DFT (r2SCAN) gives YIr2GaB in #63 a product of resistivity and electron mean free path along the least favourable axis of 28.4 ×10⁻¹⁶ Ω m².
DFT (r2SCAN) predicts that Ti2CuGa2 in P4/mbm has a product of resistivity and electron mean free path along the least favourable axis of 38.4 ×10⁻¹⁶ Ω m².
r2SCAN+rVV10 gives La4RuN in C2/m a product of resistivity and electron mean free path along the least favourable axis of 37.4 ×10⁻¹⁶ Ω m² and a transport spin polarisation of -23 %.
DFT (r2SCAN) gives YPd2Bi in #59 a product of resistivity and electron mean free path along the least favourable axis of 64.4 ×10⁻¹⁶ Ω m².
DFT (r2SCAN) predicts that Ti4ZnAlO2 in #187 has a product of resistivity and electron mean free path along the least favourable axis of 55.6 ×10⁻¹⁶ Ω m² and a transport spin polarisation of 13 %.
DFT (r2SCAN) predicts that Ni2Ir in #12 has a product of resistivity and electron mean free path along the least favourable axis of 10.4 ×10⁻¹⁶ Ω m² and a transport spin polarisation of 23 %.
DFT (r2SCAN) predicts that Ba2Sr in #8 has a product of resistivity and electron mean free path along the least favourable axis of 147 ×10⁻¹⁶ Ω m² and a transport spin polarisation of 37 %.
DFT (r2SCAN) gives Ba2Ru2Ga5 in #123 a product of resistivity and electron mean free path along the least favourable axis of 78.6 ×10⁻¹⁶ Ω m².
DFT (r2SCAN) predicts that hR24-WB3 has a product of resistivity and electron mean free path along the least favourable axis of 32.2 ×10⁻¹⁶ Ω m².
DFT (r2SCAN) gives Sr2ScTeO6 in #148 a product of resistivity and electron mean free path along the least favourable axis of 28.2 ×10⁻¹⁶ Ω m².
DFT (r2SCAN) gives ScZr2Ni4Ge2Si2 in #71 a product of resistivity and electron mean free path along the least favourable axis of 44.4 ×10⁻¹⁶ Ω m².
r2SCAN+rVV10 gives AgMo6Te6 in #12 a product of resistivity and electron mean free path along the least favourable axis of 234 ×10⁻¹⁶ Ω m².
DFT (r2SCAN) predicts that Zr6NbRh2 in C2/m has a product of resistivity and electron mean free path along the least favourable axis of 20.7 ×10⁻¹⁶ Ω m².
DFT (r2SCAN) gives LaYRh4Ge4 in #123 a product of resistivity and electron mean free path along the least favourable axis of 20.6 ×10⁻¹⁶ Ω m².
DFT (r2SCAN) gives Rh4AuGa3 in P4/mmm a product of resistivity and electron mean free path along the least favourable axis of 15.7 ×10⁻¹⁶ Ω m².
DFT (r2SCAN) predicts that Ru3GaGe2 in P4/mmm has a product of resistivity and electron mean free path along the least favourable axis of 14.0 ×10⁻¹⁶ Ω m².
DFT (r2SCAN) predicts that CaMgAu5 in #119 has a product of resistivity and electron mean free path along the least favourable axis of 15.5 ×10⁻¹⁶ Ω m².
DFT (r2SCAN) predicts that Sc2Mn4Ni3C3 in #15 has a product of resistivity and electron mean free path along the least favourable axis of 61.8 ×10⁻¹⁶ Ω m².
DFT (r2SCAN) gives Ti2NbFe5B2 in #127 a product of resistivity and electron mean free path along the least favourable axis of 34.8 ×10⁻¹⁶ Ω m².
DFT (r2SCAN) predicts that Sm3Rh in #62 has a product of resistivity and electron mean free path along the least favourable axis of 37.8 ×10⁻¹⁶ Ω m² and a transport spin polarisation of 0.0 %.
DFT (r2SCAN) gives Tm3Pd4Ge4 in Immm a product of resistivity and electron mean free path along the least favourable axis of 27.2 ×10⁻¹⁶ Ω m².
DFT (r2SCAN) predicts that Ti2Ag in #63 has a product of resistivity and electron mean free path along the least favourable axis of 67.9 ×10⁻¹⁶ Ω m².
DFT (r2SCAN) gives Ti3PdC in Imma a product of resistivity and electron mean free path along the least favourable axis of 27.5 ×10⁻¹⁶ Ω m².
DFT (r2SCAN) predicts that W9CoAl3C3 in #194 has a product of resistivity and electron mean free path along the least favourable axis of 21.0 ×10⁻¹⁶ Ω m².
r2SCAN+rVV10 gives CaHfBi2 in #166 a product of resistivity and electron mean free path along the least favourable axis of 74.5 ×10⁻¹⁶ Ω m².
DFT (r2SCAN) predicts that YPt6Ge in #123 has a product of resistivity and electron mean free path along the least favourable axis of 18.5 ×10⁻¹⁶ Ω m².
DFT (r2SCAN) gives Pt8Ga3Ge in #6 a product of resistivity and electron mean free path along the least favourable axis of 37.4 ×10⁻¹⁶ Ω m².
DFT (r2SCAN) gives Mo2CrFe3 in #166 a product of resistivity and electron mean free path along the least favourable axis of 21.2 ×10⁻¹⁶ Ω m².
DFT (r2SCAN) predicts that Ti2Co4Al3 in #164 has a product of resistivity and electron mean free path along the least favourable axis of 22.4 ×10⁻¹⁶ Ω m² and a transport spin polarisation of 55 %.
DFT (r2SCAN) predicts that Ti5C4N in #166 has a product of resistivity and electron mean free path along the least favourable axis of 21.5 ×10⁻¹⁶ Ω m².
DFT (r2SCAN) predicts that VRu3Si2 in #123 has a product of resistivity and electron mean free path along the least favourable axis of 53.5 ×10⁻¹⁶ Ω m² and a transport spin polarisation of 20 %.
DFT (r2SCAN) gives Y12Ga9Ge11 in #38 a product of resistivity and electron mean free path along the least favourable axis of 29.0 ×10⁻¹⁶ Ω m².